Calculated properties

When Nb2S3Te (space group Pmn21) is calculated with DFT-PBEsol, the N(E) within ~0.4 eV of E_F is 0.658 states/eV per atom.
We ran PBE+D3(BJ) on TiSnSe₄ (space group P2₁/m, no. 11) and found that its N(E) within ~0.4 eV of E_F is 0.285 states/eV per atom.